Calculated properties

Within r2SCAN on HSE06 geometries, a vanadium dopant on an aluminum site in AlN (charge -1, spin 3/2, about C1 symmetry, nucleus: Al with 4 N at 1.83 to 1.91 Å, 3.11 Å from the atom with the most spin) is found to have a quadrupole coupling constant CQ(²⁷Al) of -5.00 MHz and a ∫(ρ↑ − ρ↓) dV over the atom's Voronoi cell of 0.033 electrons.
Tc_Al in α-Al2O3 (charge +1, spin 3/2, about C3 symmetry, nucleus: Al with 6 O at 1.82 to 2.05 Å, 2.72 Å from the atom with the most spin) was studied in DD-PBE0 on HSE06 geometries, where its quadrupole coupling constant CQ(²⁷Al) equals 6.19 MHz and its ∫(ρ↑ − ρ↓) dV over the atom's Voronoi cell equals 0.001 electrons.